Calculated properties

- PbCd3Zn2Se6 (Cm, No. 8): r²SCAN+SOC heat of formation -0.69 eV/atom
- B3PAsSb (Cm, No. 8), ε = +1.6% along [100], all other strain components zero: DFT-r2SCAN average nearest-neighbor distance 2.041 angstrom, min. Sb–1NN distance 2.218 angstrom, distance from antimony to the furthest atom in its first coordination sphere 2.304 angstrom
- Mg2SeTe (R-3m, No. 166), (0001) biaxial strain, ε = -1.6%: PET-OMAD-S (machine-learned potential) energy relative to the unstrained structure 3.954 meV per atom, mean in-plane stress σ∥ (positive = tensile) -1.732 GPa
- ScRhNiIn (Imm2): DFT-PBEsol average volume per atom 15.6 Å^3/atom
- HfCrSi2C4 (P3m1, No. 156): DFT-PBEsol average volume per atom 11.7 Å^3/atom
- In7PAs6 (R3m, No. 160): DFT-r2SCAN ρ_calc 5.422 g/cm3, average nearest-neighbor distance 2.625 angstrom, lattice parameter along the a axis 4.301 angstrom, lattice constant c 73.67 angstrom, mean In-site bond distance (CN = 4) 2.633 angstrom
- Au2ZnCl4 (I-4, No. 82): DFT-PBEsol conduction-band effective mass 0.28 m_0
- TaNb5C6 (P-6, No. 174): rSCAN average DOS within approximately ±0.4 eV of the Fermi level 0.491 states/eV per atom
- MgPdCuGe (F-43m, No. 216): DFT-r2SCAN average volume per atom 14.6 Å^3/atom
- TiPt6Pd (P4/mmm, No. 123), +2% (001) biaxial strain, out-of-plane dimension fixed: DFT-PBEsol computed band gap Eg 0.00 eV
- SiGe7 (I-42m, No. 121): WC (remark: doubtful: it includes the strain energy of another functional's geometry) heat of formation 0.01 eV/atom
- Ga3P2As (P6_3mc, No. 186): DFT (LDA) computed band gap Eg 0.92 eV